Simulation summary

Crystal; Space group; Case; Theory; Remark; ΔEf [eV]
MgY2Al; P4/mmm; neutral Y_Al, relative to the pure elements, supercell of 32 atoms; PET-MAD-S 1.6 (machine-learned potential); -; 1.71
SnGe11; Pm; neutral V_Ge (site 4 of 11), 24-site supercell, μ_Sn at the Sn-rich limit; HSE; doubtful: it includes the strain energy of another functional's geometry; 1.99
YSc2Ga3N6; C2/m; neutral V_N (site 2 of 2), relative to the pure elements, supercell of 36 atoms; r2SCAN+D3(BJ); -; 3.85
Ba2Au3Si; Pmm2; neutral C_i, relative to the pure elements, supercell of 24 atoms; MS-PBEl; doubtful: it includes the strain energy of another functional's geometry; 0.47
TiSn3S4Se4; C2; neutral Cu_i, relative to the pure elements, supercell of 24 atoms; r²SCAN; -; -0.63
ordered ZnS0.5Te0.5; Cm; neutral H_i, relative to the pure elements, supercell of 36 atoms; DFT-LDA; doubtful: it includes the strain energy of another functional's geometry; 1.28
TaTi2Sn2Se10; P3m1; neutral Ti vacancy (site 1 of 2), 45-atom cell, from the pure elements; rVV10; -; 4.43
CePtAl4Ge2; R-3m; neutral V_Al (4-fold site), relative to the pure elements, supercell of 32 atoms; GGA-PBEsol; -; 1.93